{"compound": "H3P3O2Cl8", "space_group": "P1", "method": "r²SCAN+D4", "magnetic moment [μB/atom]": 0.00}
{"compound": "FeRe2O8", "space_group": "C2/m", "method": "r²SCAN+U", "remark": "the magnetic order is undecided", "magnetic moment [μB/atom]": 0.12}
{"compound": "Ca3ScPd12Ge2", "space_group": "P21/m", "method": "DFT (r2SCAN)", "magnetic moment [μB/atom]": 0.00}
{"compound": "Ir2TiGa", "space_group": "I4/mmm", "method": "DFT (r2SCAN)", "magnetic moment [μB/atom]": 0.21}